First-principles data

| Crystal | System | Functional | Result |
|---|---|---|---|
| intermediate of the gas-phase reaction MoH2Cp2 + Si(CH3)(OSiH3)3 → MoH2(CH3)Cp + Si(OSiH3)3(cyclo[CHCHCHCHCH]) | singlet, whose only reacting bonds are the old Mo-C and the new Mo-C; second reactant: a molecular model of a methyl; surface modeled: a low-k organosilicate | ωB97X-D3(BJ) | r_Mo–C (bond cleaved in the reaction) 2.31 Å; Mayer bond order of the reaction's scissile Mo–C bond 2.32; r_Si–C (bond cleaved in the reaction) 2.67 Å; Mayer bond order of the reaction's scissile Si–C bond 0.08; Mo–C distance (bond formed in the reaction) 2.23 Å; bond order (Mayer) of the Mo–C bond formed on going from reactants to products 1.01 |
| vapor-phase ligand metathesis of Mo(CH$_2$CHCH$_2$)$_4$ with Al(CH$_3$)$_3$ giving Mo(CH$_2$CHCH$_2$)$_3$(CH$_3$) and Al(CH$_2$CHCH$_2$)(CH$_3$)$_2$ | - | ωB97X-D3(BJ) | distance between the Mo and C atoms of the reacting bond in the first reactant 2.29 Å; Mayer bond order (MBO) of the reactive Mo–C bond in the first reactant 1.93; Hirshfeld charge of Mo in the first reactant 0.48 e; R_Al–C (reacting bond in reactant 2) 1.96 Å; Mayer bond index for the Al-C bond that reacts in the second reactant 1.05; Hirshfeld charge of the aluminum atom in the second reactant 0.59 e |